DFT results

compound & case & method & remark & energy barrier for the surface reaction from the adsorbed initial state [eV] \\
\hline
the reaction chain-C6* → CCCC* + C2* on Ru(10-15) & chain-C6: a chain of bare carbon atoms & optB88-vdW//rev-vdW-DF2 & the same calculation in rev-vdW-DF2 missed its lab check & 0.92 \\
MoOCl₂(a) → MoCl₂(a) + O(a) on the Mo(111) facet & - & optB88-vdW//rev-vdW-DF2 & the same calculation in rev-vdW-DF2 missed its lab check & 0.62 \\